Calculated properties

Within RPBE ΔSCF on r²SCAN+rVV10 geometries, a surface Pd atom (bonded to H and 9 Pd, and to Si of the adsorbate; 0.1 Å above the adsorbate-free surface's top heavy atom) beside reacted SiHCl3 (split into Cl3Si (on Pd) and H (on Pd)) on adsorbate-free Pd(111) (surface coverage 0.95 nm⁻²) (remark: its lab check passed, but had no case like this; other products may be lower) is found to have a Pd 3d5/2 core-level binding energy relative to EF (calibrated against one experimental peak) of 335.45 eV and a ΔBE(Pd 3d5/2) vs. the substrate peak of 0.37 eV.